Relaxed structures from a DFT study of Al on C's site at the 30° Shockley partial in C (Fd-3m)

They can include metastable forms and reference structures, such as a clean host or a free molecule. Learned potentials proposed many of the starting structures, and made any amorphous part.

The defect in the dipole's cell (AlC575, charge -1), relaxed in r2SCAN:
576
Lattice="13.4648 -12.3769 0.6472 12.7765 12.3769 -0.4994 0 0 10.0687" pbc="T T T"
C 7.856 5.918 -0.175
C 10.813 3.852 -0.056
C 16.618 4.384 -0.074
C 12.257 5.908 -0.053
C 16.609 5.915 -0.085
C 9.33 6.428 -0.108
C 18.053 6.438 -0.128
C 9.343 7.977 -0.09
C 9.402 1.783 -0.023
C 13.772 1.8 0.014
C 10.847 2.31 -0.016
C 15.207 2.32 -0.007
C 15.178 3.86 -0.042
C 12.267 4.367 -0.044
C 13.711 6.421 -0.049
C 13.721 7.961 -0.035
C 10.821 8.484 -0.041
C 15.171 8.471 -0.044
C 10.867 10.027 0.008
C 15.197 10.01 -0.009
C 12.34 10.544 0.033
C 8.116 -0.291 0.133
C 12.394 -0.262 0.087
C 9.507 0.238 0.077
C 13.824 0.255 0.07
C 8.142 -1.853 0.206
C 16.821 -1.8 0.183
C 18.372 -4.371 0.312
C 6.736 -3.94 0.311
C 6.735 -2.454 0.302
C 5.279 -4.425 0.373
C 19.848 -3.837 0.384
C 19.835 -2.271 0.364
C 3.854 -1.858 0.467
C 21.372 -1.775 0.594
C 3.889 -0.281 0.558
C 2.511 0.251 0.622
C 2.632 1.815 0.741
C 25.896 -0.263 0.765
C 21.506 -0.221 0.845
C 24.485 0.265 0.8
C 4.131 2.317 0.804
C 4.162 3.863 0.864
C 21.668 2.385 0.985
C 21.682 3.913 1.004
C 5.644 4.358 0.978
C 7.121 6.444 1.047
C 20.223 1.914 1.111
C 8.607 3.843 1.14
C 18.779 4.434 1.12
C 18.776 5.944 1.113
C 6.027 -0.435 1.2
C 7.183 1.746 1.155
C 8.638 2.295 1.188
C 17.368 2.343 1.209
C 13.001 3.854 1.226
C 17.345 3.884 1.176
C 10.07 4.364 1.18
C 14.447 4.371 1.216
C 10.063 5.911 1.169
C 14.437 5.908 1.205
C 11.528 6.423 1.2
C 15.884 6.424 1.186
C 11.541 7.966 1.217
C 15.89 7.956 1.194
C 13.005 8.478 1.234
C 14.558 -0.257 1.346
C 18.871 -0.212 1.331
C 11.654 0.251 1.336
C 15.977 0.262 1.325
C 11.591 1.795 1.268
C 15.938 1.811 1.257
C 13.033 2.313 1.261
C 13.043 10.021 1.276
C 14.499 10.537 1.278
C 11.757 -10.541 1.38
C 13.211 -10.027 1.383
C 13.242 -8.485 1.428
C 14.703 -7.975 1.446
C 13.23 -3.861 1.443
C 13.194 -2.32 1.412
C 10.286 -1.815 1.419
C 14.632 -1.804 1.406
C 10.225 -0.271 1.361
C 7.347 0.204 1.351
C 20.202 0.435 1.438
C 10.351 -7.959 1.467
C 10.353 -6.426 1.479
C 14.711 -6.432 1.466
C 11.8 -5.913 1.46
C 16.174 -5.922 1.498
C 11.786 -4.376 1.452
C 16.163 -4.375 1.49
C 8.886 -3.88 1.496
C 17.625 -3.854 1.531
C 8.86 -2.344 1.464
C 17.589 -2.307 1.486
C 6.01 -1.908 1.549
C 19.048 -1.756 1.518
C 19.117 -6.454 1.621
C 7.454 -5.93 1.561
C 7.45 -4.413 1.556
C 20.593 -4.368 1.688
C 4.557 -3.913 1.657
C 4.574 -2.391 1.671
C 22.079 -3.871 1.798
C 4.741 0.214 1.793
C 22.11 -2.324 1.853
C 23.618 -1.822 1.916
C 1.794 -0.271 1.862
C 0.38 0.257 1.896
C 23.747 -0.256 2.03
C 22.357 0.274 2.084
C 4.867 1.766 2.058
C 22.39 1.853 2.187
C 6.386 2.248 2.304
C 6.385 3.823 2.287
C 20.959 4.425 2.289
C 7.857 5.918 2.342
C 19.503 2.453 2.362
C 19.499 3.943 2.355
C 7.859 4.355 2.358
C 16.618 4.385 2.444
C 16.609 5.918 2.432
C 9.329 6.43 2.407
C 18.054 6.442 2.391
C 9.341 7.982 2.425
C 18.116 0.284 2.547
C 9.393 1.782 2.498
C 13.772 1.801 2.532
C 18.092 1.85 2.465
C 10.844 2.308 2.503
C 15.207 2.322 2.51
C 10.811 3.85 2.462
C 15.178 3.862 2.476
C 12.266 4.367 2.474
C 12.257 5.908 2.464
C 13.712 6.422 2.468
C 13.723 7.962 2.481
C 10.818 8.486 2.474
C 15.177 8.474 2.472
C 10.858 10.029 2.522
C 15.21 10.015 2.506
C 12.332 10.544 2.548
C 13.92 -10.55 2.627
C 12.397 -0.261 2.605
C 16.718 -0.244 2.6
C 9.467 0.24 2.608
C 13.824 0.256 2.588
C 11.051 -10.017 2.665
C 15.39 -10.035 2.653
C 11.071 -8.476 2.704
C 15.426 -8.493 2.705
C 12.522 -7.967 2.697
C 12.527 -6.427 2.713
C 13.981 -5.916 2.719
C 9.616 -4.386 2.742
C 13.968 -4.375 2.712
C 11.054 -3.865 2.711
C 15.42 -3.86 2.725
C 11.022 -2.325 2.679
C 15.382 -2.318 2.688
C 8.119 -1.834 2.728
C 12.455 -1.806 2.657
C 16.828 -1.791 2.696
C 8.024 -0.3 2.662
C 16.9 -7.989 2.755
C 8.183 -6.435 2.793
C 16.91 -6.437 2.775
C 9.627 -5.917 2.751
C 18.382 -5.926 2.843
C 18.379 -4.363 2.828
C 6.716 -3.895 2.833
C 6.702 -2.352 2.824
C 5.275 -4.414 2.893
C 19.856 -3.834 2.896
C 19.857 -2.265 2.876
C 3.889 -1.857 2.981
C 21.4 -1.781 3.104
C 3.995 -0.3 3.063
C 2.56 0.246 3.12
C 20.269 0.431 3.181
C 25.882 -0.264 3.281
C 21.591 -0.225 3.302
C 24.464 0.264 3.314
C 2.645 1.811 3.252
C 4.137 2.31 3.316
C 4.165 3.861 3.378
C 20.255 1.906 3.537
C 21.681 2.393 3.484
C 21.687 3.915 3.516
C 5.645 4.358 3.494
C 18.784 4.422 3.635
C 18.779 5.939 3.629
C 7.121 6.446 3.563
C 7.161 1.738 3.682
C 8.631 2.29 3.708
C 17.37 2.343 3.728
C 8.603 3.84 3.658
C 13.002 3.854 3.743
C 17.347 3.881 3.694
C 10.069 4.363 3.697
C 14.447 4.371 3.734
C 10.062 5.91 3.685
C 14.437 5.908 3.723
C 11.528 6.423 3.716
C 15.883 6.423 3.703
C 11.541 7.966 3.732
C 15.888 7.954 3.713
C 13.005 8.478 3.749
C 18.961 -0.205 3.772
C 11.656 0.251 3.845
C 15.99 0.264 3.837
C 11.592 1.795 3.784
C 15.942 1.812 3.774
C 13.034 2.314 3.778
C 13.044 10.021 3.788
C 14.502 10.537 3.789
C 11.753 -10.543 3.898
C 13.21 -10.027 3.901
C 13.24 -8.485 3.945
C 13.195 -2.319 3.928
C 10.287 -1.815 3.93
C 14.635 -1.802 3.922
C 10.231 -0.27 3.87
C 14.565 -0.257 3.861
C 7.271 0.202 3.936
C 10.353 -7.958 3.983
C 14.703 -7.974 3.963
C 10.354 -6.426 3.996
C 14.712 -6.43 3.983
C 11.8 -5.913 3.977
C 16.177 -5.918 4.015
C 11.786 -4.376 3.969
C 16.167 -4.37 4.005
C 8.886 -3.881 4.007
C 13.231 -3.86 3.96
C 17.633 -3.846 4.045
C 8.862 -2.344 3.976
C 17.603 -2.295 3.997
C 19.077 -1.743 4.022
C 19.118 -6.452 4.137
C 7.455 -5.934 4.068
C 7.45 -4.415 4.062
C 20.595 -4.364 4.205
C 4.552 -3.915 4.179
C 4.564 -2.397 4.208
C 5.984 -1.904 4.16
C 22.08 -3.87 4.316
C 22.112 -2.321 4.374
C 23.613 -1.819 4.436
C 1.805 -0.272 4.364
C 4.662 0.221 4.376
C 0.389 0.258 4.397
C 5.972 -0.432 4.525
C 23.719 -0.253 4.55
C 22.293 0.283 4.596
C 4.846 1.776 4.587
C 22.367 1.848 4.703
C 6.379 2.26 4.824
C 6.382 3.827 4.805
C 20.961 4.418 4.804
C 19.533 2.375 4.864
C 19.515 3.908 4.859
C 7.857 4.356 4.875
C 7.857 5.919 4.859
C 16.609 5.915 4.949
C 9.33 6.429 4.923
C 18.053 6.438 4.904
C 9.344 7.978 4.94
C 18.186 0.293 5.038
C 9.401 1.784 5.012
C 13.773 1.8 5.049
C 18.116 1.835 4.974
C 10.847 2.31 5.019
C 15.21 2.32 5.027
C 10.812 3.852 4.979
C 15.179 3.86 4.992
C 12.266 4.368 4.991
C 16.619 4.383 4.96
C 12.256 5.909 4.981
C 13.711 6.422 4.985
C 13.72 7.961 4.999
C 10.822 8.485 4.989
C 15.171 8.472 4.99
C 10.867 10.027 5.036
C 15.196 10.011 5.025
C 13.923 -10.55 5.14
C 12.394 -0.262 5.122
C 16.752 -0.243 5.094
C 9.507 0.238 5.112
C 13.825 0.255 5.103
C 12.34 10.545 5.06
C 11.042 -10.021 5.182
C 15.393 -10.036 5.167
C 11.068 -8.479 5.222
C 15.427 -8.493 5.22
C 12.52 -7.968 5.214
C 12.527 -6.428 5.23
C 13.981 -5.915 5.235
C 13.969 -4.373 5.227
C 11.053 -3.864 5.227
C 15.423 -3.858 5.24
C 11.02 -2.325 5.196
C 15.387 -2.314 5.201
C 8.142 -1.853 5.24
C 12.454 -1.806 5.174
C 16.836 -1.787 5.206
C 8.116 -0.291 5.168
C 16.901 -7.99 5.271
C 8.181 -6.434 5.309
C 16.911 -6.437 5.291
C 9.626 -5.917 5.267
C 9.614 -4.385 5.259
C 18.38 -4.361 5.344
C 6.736 -3.939 5.345
C 6.735 -2.453 5.337
C 18.382 -5.925 5.359
C 5.279 -4.425 5.407
C 19.855 -3.83 5.413
C 19.858 -2.256 5.396
C 3.853 -1.858 5.501
C 21.391 -1.777 5.627
C 3.889 -0.28 5.593
C 2.51 0.251 5.655
C 25.9 -0.263 5.784
C 21.549 -0.226 5.835
C 24.492 0.265 5.813
C 2.632 1.816 5.774
C 4.131 2.317 5.838
C 4.162 3.863 5.898
C 21.674 2.383 6.013
C 21.685 3.91 6.036
C 5.644 4.359 6.012
C 20.24 1.902 6.107
C 18.785 4.425 6.139
C 18.779 5.939 6.137
C 7.12 6.447 6.08
C 6.027 -0.435 6.236
C 20.256 0.417 6.241
C 7.183 1.746 6.19
C 8.638 2.296 6.222
C 17.379 2.338 6.242
C 8.607 3.844 6.174
C 17.352 3.879 6.207
C 10.07 4.365 6.214
C 10.063 5.913 6.203
C 14.438 5.908 6.24
C 11.527 6.424 6.234
C 15.885 6.423 6.22
C 15.89 7.955 6.228
C 18.913 -0.212 6.314
C 16.001 0.265 6.345
C 11.592 1.795 6.303
C 15.949 1.81 6.288
C 13.035 2.313 6.295
C 13.002 3.854 6.26
C 14.449 4.37 6.251
C 11.54 7.968 6.251
C 13.004 8.48 6.268
C 13.041 10.023 6.309
C 14.497 10.538 6.312
C 11.758 -10.542 6.411
C 13.211 -10.027 6.416
C 13.197 -2.319 6.443
C 14.638 -1.802 6.436
C 10.226 -0.271 6.396
C 14.572 -0.257 6.37
C 7.347 0.204 6.386
C 11.655 0.251 6.37
C 13.242 -8.484 6.461
C 10.352 -7.959 6.5
C 14.703 -7.975 6.479
C 10.354 -6.426 6.512
C 14.712 -6.431 6.499
C 11.8 -5.913 6.493
C 16.175 -5.92 6.531
C 11.787 -4.375 6.485
C 16.165 -4.373 6.521
C 8.886 -3.881 6.529
C 13.232 -3.86 6.476
C 8.86 -2.344 6.498
C 17.593 -2.301 6.513
C 10.286 -1.815 6.453
C 19.052 -1.752 6.541
C 7.456 -5.932 6.592
C 7.45 -4.414 6.589
C 17.628 -3.85 6.561
C 6.01 -1.908 6.584
C 19.117 -6.452 6.655
C 20.595 -4.363 6.722
C 4.557 -3.914 6.691
C 4.574 -2.391 6.705
C 22.085 -3.875 6.829
C 4.74 0.214 6.827
C 22.128 -2.338 6.884
C 23.632 -1.822 6.944
C 1.791 -0.27 6.895
C 0.377 0.259 6.928
C 23.786 -0.253 7.04
C 22.408 0.257 7.096
C 4.866 1.766 7.093
C 22.389 1.849 7.222
C 6.386 2.248 7.338
C 6.385 3.824 7.321
C 20.963 4.429 7.321
C 19.513 2.464 7.401
C 19.499 3.95 7.374
C 7.858 4.356 7.392
C 7.856 5.92 7.376
C 9.329 6.43 7.443
C 18.056 6.437 7.422
C 9.393 1.782 7.532
C 18.103 1.849 7.506
C 10.844 2.308 7.537
C 15.213 2.319 7.543
C 10.811 3.851 7.496
C 15.182 3.86 7.509
C 12.266 4.367 7.508
C 16.622 4.382 7.477
C 12.257 5.909 7.498
C 16.611 5.915 7.465
C 13.712 6.422 7.502
C 9.342 7.981 7.461
C 13.723 7.963 7.516
C 10.819 8.488 7.511
C 15.176 8.474 7.506
C 15.209 10.016 7.541
C 12.402 -0.261 7.637
C 16.725 -0.248 7.626
C 9.467 0.24 7.642
C 13.833 0.256 7.618
C 18.125 0.273 7.592
C 13.776 1.8 7.565
C 10.862 10.033 7.56
C 12.333 10.546 7.585
C 13.918 -10.55 7.661
C 11.049 -10.015 7.701
C 15.389 -10.036 7.687
C 11.073 -8.474 7.739
C 15.424 -8.493 7.739
C 12.522 -7.966 7.73
C 12.528 -6.426 7.747
C 13.967 -4.375 7.744
C 11.056 -3.864 7.744
C 11.024 -2.325 7.713
C 15.382 -2.319 7.719
C 12.458 -1.805 7.69
C 16.826 -1.799 7.727
C 8.024 -0.3 7.696
C 16.899 -7.99 7.789
C 8.184 -6.434 7.825
C 16.908 -6.44 7.809
C 9.629 -5.915 7.784
C 13.98 -5.916 7.752
C 9.617 -4.385 7.775
C 15.419 -3.863 7.758
C 8.119 -1.834 7.762
C 18.38 -5.927 7.875
C 5.277 -4.417 7.925
C 18.374 -4.368 7.862
C 6.716 -3.897 7.867
C 19.851 -3.83 7.93
C 6.702 -2.353 7.858
C 19.836 -2.262 7.915
C 3.888 -1.858 8.016
C 21.465 -1.793 8.146
C 3.993 -0.3 8.098
C 2.557 0.246 8.155
Al 20.225 0.353 8.153
C 21.826 -0.339 8.324
C 25.883 -0.262 8.321
C 2.643 1.811 8.286
C 24.471 0.267 8.353
C 4.136 2.31 8.35
C 4.164 3.86 8.412
C 21.678 2.428 8.535
C 5.645 4.357 8.528
C 20.244 2.072 8.642
C 21.705 3.937 8.552
C 7.119 6.446 8.598
C 7.161 1.738 8.716
C 8.631 2.29 8.741
C 8.603 3.841 8.692
C 17.349 3.88 8.73
C 10.069 4.363 8.731
C 18.783 4.421 8.673
C 10.062 5.911 8.72
C 18.779 5.937 8.664
C 15.884 6.422 8.737
C 15.888 7.953 8.747
C 11.594 1.795 8.817
C 15.944 1.81 8.81
C 13.035 2.313 8.811
C 17.373 2.339 8.767
C 13.003 3.854 8.777
C 14.448 4.37 8.767
C 14.437 5.907 8.756
C 11.528 6.423 8.751
C 11.541 7.967 8.768
C 13.005 8.479 8.784
C 13.043 10.022 8.825
C 14.501 10.537 8.825
C 11.752 -10.542 8.934
C 13.208 -10.027 8.936
C 10.233 -0.27 8.903
C 14.568 -0.258 8.895
C 11.659 0.251 8.878
C 15.992 0.263 8.876
C 13.239 -8.485 8.979
C 14.7 -7.976 8.997
C 10.361 -7.942 9.018
C 10.36 -6.418 9.03
C 14.709 -6.435 9.017
C 11.803 -5.908 9.011
C 16.169 -5.926 9.049
C 11.789 -4.373 9.003
C 16.157 -4.385 9.04
C 8.887 -3.881 9.041
C 13.232 -3.859 8.994
C 8.862 -2.344 9.01
C 13.196 -2.319 8.962
C 17.574 -2.341 9.041
C 10.288 -1.815 8.964
C 14.636 -1.803 8.956
C 18.786 -0.31 8.958
C 7.271 0.202 8.97
C 7.456 -5.934 9.102
C 7.45 -4.415 9.096
C 17.611 -3.871 9.082
C 19.012 -1.794 9.081
C 19.117 -6.453 9.172
C 20.592 -4.363 9.242
C 4.553 -3.917 9.213
C 4.564 -2.398 9.241
C 5.984 -1.905 9.194
C 22.08 -3.874 9.359
C 22.12 -2.332 9.42
C 1.803 -0.271 9.402
C 4.662 0.22 9.411
C 0.386 0.258 9.438
C 23.62 -1.819 9.486
C 5.972 -0.433 9.558
C 23.733 -0.251 9.622
C 22.303 0.28 9.645
C 4.845 1.775 9.622
C 22.365 1.855 9.739
C 6.382 3.827 9.84
C 20.96 4.427 9.845
C 6.379 2.26 9.858
C 19.52 2.404 9.928
C 19.503 3.927 9.926
C 7.857 4.356 9.909
C 18.104 1.832 10.02
C 18.13 0.274 10.128
C 13.921 -10.551 10.176
C 11.041 -10.019 10.22
C 15.392 -10.037 10.202
C 12.521 -7.968 10.249
C 11.021 -2.324 10.23
C 15.379 -2.321 10.241
C 12.455 -1.805 10.208
C 16.716 -0.247 10.169
C 11.069 -8.475 10.257
C 15.426 -8.495 10.254
C 16.899 -7.992 10.306
C 8.181 -6.43 10.347
C 12.527 -6.427 10.265
C 16.908 -6.441 10.326
C 9.627 -5.914 10.303
C 13.98 -5.917 10.271
C 9.614 -4.384 10.294
C 13.966 -4.376 10.263
C 11.054 -3.863 10.262
C 15.417 -3.864 10.277
C 18.379 -5.93 10.395
